Computed values

## monoclinic gallia, N dopant on an O site adjacent to a N dopant on an O site, charge +2, on the O site with 3 Ga at 1.84 to 1.94 Å, atom: Ga with 3 O at 1.81 to 1.84 Å and 1 N at 1.99 Å, 2.0 Å from the defect
r2SCAN meta-GGA results
net Bader charge on Ga in the ground state: 1.84 e
change in Ga Bader charge relative to the perfect crystal: -0.07 e

## bare a-InGaZnO₄, surface Ga atom (bonded to 4 O, and to S of the adsorbate; 1.7 Å below the adsorbate-free surface's top heavy atom) beside intact adsorbed H2S, adsorption density 0.86 nm⁻²
r2SCAN on r2SCAN+rVV10 geometries results
remark: one small patch, and a learned potential made the glass; at best metastable, as a reacted form is lower
Ga Bader charge (ground state): 1.82 e
final-state Bader charge of Ga, including the core-hole charge: 2.16 e

## GaN (gallium mononitride), P dopant on a N site adjacent to an interstitial F atom, q = +3
r2SCAN meta-GGA results
Bader charge of one Ga atom 4.1 Å from the defect center: 1.64 e
Bader charge of one Ga atom 4.8 Å from the defect center: 1.55 e